Calculated properties

Q: What does HSE06 on r²SCAN geometries give for SiO₂ (silicon dioxide) (P4₁2₁2, no. 92) (α-cristobalite structure, in tension along [100], other stresses relaxed) (remark: on a coarse k-mesh that may miss the band edges)?
A: The energy gap E_g at the strain of maximum r2SCAN stress is 3.18 eV.

Q: What does HSE06 on r²SCAN geometries give for MgF₂ (magnesium fluoride) (P4₂/mnm, no. 136) (rutile-type structure, in shear on (001) along [010], other stresses relaxed) (remark: on a coarse k-mesh that may miss the band edges)?
A: The energy gap E_g at the strain of maximum r2SCAN stress is 8.08 eV.

Task: estimate the PBEsol on rescaled r²SCAN geometries result for a free-standing wire, 0.74 nm across and running along [101̄0], of Ni-Al compound Ni₂Al₃ (P3̄m1, no. 164) (22 atoms per repeat, as Al14Ni8) (remark: partly reconstructed from the ideal cut; a lower structure may have been missed).
Answer: computed band gap energy E_g 0.08 eV

Q: What does HSE06 on r²SCAN geometries give for an ordered alloy with Te substituting for 1 of 8 As atoms in GaAs (gallium(III) arsenide) (F4̄3m, no. 216) (neutral Ga8As7Te cell of symmetry F-43m, in tension along [111], other stresses relaxed) (remark: on a coarse k-mesh that may miss the band edges)?
A: The HOMO–LUMO gap at the maximum r2SCAN stress (zero if the dopant introduces carriers) is 0.00 eV.

Task: estimate the HSE06 on r²SCAN geometries result for an ordered alloy with B substituting for 1 of 4 Al atoms in AlN (aluminum nitride) (P6₃mc, no. 186) (wurtzite structure, neutral Al3BN4 cell of symmetry Cm, B fills whole (0001) planes, in tension along [0001], other stresses relaxed) (remark: the cell distorts with no load, and only one orientation of that was followed; B has broken a bond, so the cell is no longer wurtzite; on a coarse k-mesh that may miss the band edges).
Answer: HOMO–LUMO gap at the maximum r2SCAN stress (zero if the dopant introduces carriers) 2.13 eV